Simulation summary

At the DFT-r2SCAN level, ordered MgAuAl0.75Ga0.25 (P-43m, #215) shows a DOS near E_F (about ±0.4 eV) of 0.371 states/eV per atom. At the DFT-r2SCAN level, Sr4PdPt3As4 (C2, #5) shows a DOS near E_F (about ±0.4 eV) of 0.399 states/eV per atom, a maximum phonon frequency at Γ (simulation cell) of 215.5 cm^-1 and a ΔH_mix relative to SrPtAs (I41md) and SrPdAs (I41md) of -1.815 meV per atom. According to r2SCAN+SOC, MoIr3 (P63/mmc) has a DOS near E_F (about ±0.4 eV) of 0.634 states/eV per atom. According to vdW-DF-cx, FeIr3 (R-3m, #166) has a DOS near E_F (about ±0.4 eV) of 1.236 states/eV per atom, a spin polarization near the Fermi level of 21.59 % and a largest on-site spin moment of 2.743 Bohr magnetons. At the DFT-PBEsol level, TaSTe (F-43m) shows a DOS near E_F (about ±0.4 eV) of 0.684 states/eV per atom. At the HISS level, MgScWO4 (Imma, #74) shows a DOS near E_F (about ±0.4 eV) of 0.199 states/eV per atom. According to DFT (LDA), ordered Hf0.5Ti0.5WO4 (Cmmm, #65) has a DOS near E_F (about ±0.4 eV) of 0.401 states/eV per atom. At the DFT-PBEsol level, Zn4InHg3Al4 (I4mm, #107) (remark: doubtful) shows a DOS near E_F (about ±0.4 eV) of 0.319 states/eV per atom. According to revTPSS, Y6Sb3AsSe2 (C2, #5) has a DOS near E_F (about ±0.4 eV) of 0.310 states/eV per atom. According to DFT-r2SCAN, W3VSe4Te4 (Pmm2) has a DOS near E_F (about ±0.4 eV) of 0.272 states/eV per atom. According to DFT-PBEsol, TlSe-type InGaSe2 (I4/mcm) has a DOS near E_F (about ±0.4 eV) of 0.130 states/eV per atom. At the BEEF-vdW level, CaLaFe2C2 (Imma, #74) shows a DOS near E_F (about ±0.4 eV) of 0.923 states/eV per atom and a ΔH_mix relative to CaFeC (P4/nmm) and LaFeC (P4/nmm) of 14.71 meV per atom. According to DFT-r2SCAN, Au4Ag (C2/m, #12) has a DOS near E_F (about ±0.4 eV) of 0.248 states/eV per atom. At the DFT-r2SCAN level, SmNi2P2 (Fmmm, #69) shows a DOS near E_F (about ±0.4 eV) of 0.887 states/eV per atom and a largest on-site spin moment of 5.224 Bohr magnetons. At the HSE06+D3(BJ) level, ordered WZrS3.5Se0.5 (P3m1, #156) (on the lattice of W2Mo2S7Se) shows a DOS near E_F (about ±0.4 eV) of 0.245 states/eV per atom. According to DFT-r2SCAN, ordered NbAs0.125P0.875 (Cmm2, #35) (+1.6% biaxial strain in the (010) plane, other dimensions held) has a DOS near E_F (about ±0.4 eV) of 0.245 states/eV per atom, an E_strain of 10.63 meV per atom and an average in-plane stress (tensile positive) of 6.334 GPa. At the DFT-r2SCAN level, Ti2MoAlC2 (P3m1, #156) shows a DOS near E_F (about ±0.4 eV) of 0.359 states/eV per atom. At the SCAN+rVV10 level, NiIn2 (Fm-3m) (remark: doubtful) shows a DOS near E_F (about ±0.4 eV) of 0.392 states/eV per atom. According to DFT (LDA), Cr6PdPtN2 (Fm-3m, #225) has a DOS near E_F (about ±0.4 eV) of 1.263 states/eV per atom, a polycrystalline shear modulus in the Voigt-Reuss-Hill approximation of 166.6 GPa, an E_VRH of 425.8 GPa, a Poisson's ratio (Voigt–Reuss–Hill average) of 0.278, a longitudinal wave velocity of the polycrystalline aggregate of 7.381 km s⁻¹ and a speed of sound (shear waves, polycrystal) of 4.091 km s⁻¹. According to DFT (LDA), LaY3Sc4Sb4 (I4mm, #107) has a DOS near E_F (about ±0.4 eV) of 0.975 states/eV per atom. According to DFT-HSE06, IrInO4 (I41md, #109) (on the lattice of IrAlO4) has a DOS near E_F (about ±0.4 eV) of 0.240 states/eV per atom. At the DFT-r2SCAN level, Mg6Hf2ZrIn3 (C2/m, #12) (at 2 GPa) shows a DOS near E_F (about ±0.4 eV) of 0.406 states/eV per atom. At the DFT (LDA) level, W4V2CN5 (P3m1) (on the lattice of Nb4V2CN5) shows a DOS near E_F (about ±0.4 eV) of 0.536 states/eV per atom. At the OFR2 level, V2Pt3Pd (Pmm2, #25) shows a DOS near E_F (about ±0.4 eV) of 0.720 states/eV per atom.